{"compound": "beta-Nb2C", "system": "under +1.12% shear between [11-20] and [1-100]", "method": "hybrid DFT (HSE06)", "theoretical band gap Eg [eV]": 0.00, "experiment": "unstrained NbC0.5 (alloy, orthorhombic): band gap 0 eV (a metal, no gap)"}
{"compound": "MgCd2ZnO4", "space_group": "Pmm2", "method": "HSE06+D3(BJ)", "theoretical band gap Eg [eV]": 1.43}
{"compound": "Ga2TaNbO8", "space_group": "Cmmm", "system": "at p = 6 GPa", "method": "DFT (LDA)", "theoretical band gap Eg [eV]": 1.63}
{"compound": "Ba4NiSbO8", "space_group": "Cmmm", "method": "B3PW91", "theoretical band gap Eg [eV]": 1.98}